First-principles data

We ran AMSET without the carriers' screening of phonons (r²SCAN's bands fitted to HSE06's, with spin-orbit coupling) on rock-salt CdS (Fm-3m, No. 225) (temperature: 600, bands: hse06, carriers: holes, doping: 21) and found that its Seebeck coefficient with 10²¹ holes per cm³ at 600 K by AMSET is 195 μV/K, its peak power factor with holes at 600 K by AMSET is 67.5 μW/(cm K²), its peak power factor with holes at 600 K by AMSET along the best axis is 67.5 μW/(cm K²), its ratio of the best axis's peak power factor with holes at 600 K by AMSET to the worst axis's at that doping is 1.0 and its peak figure of merit with holes at 600 K for an assumed lattice is 1.90.